Computed values

1. FeSi-type AlPt, +3.6% [111] uniaxial strain, lateral dimensions fixed: r2SCAN-L electronic density of states near the Fermi level (within about 0.2 eV) 0.232 states/eV per atom, E$_{strain}$ 15.32 meV atom⁻¹, σ (uniaxial, tension positive) 9.104 GPa
2. AsNbP$_2$Ta$_2$ in Amm2, no. 38, uniaxial strain ε = -3% along [001]: HSE06 electronic density of states near the Fermi level (within about 0.2 eV) 0.125 states/eV per atom, E$_{strain}$ 11.23 meV atom⁻¹, σ (uniaxial, tension positive) -7.557 GPa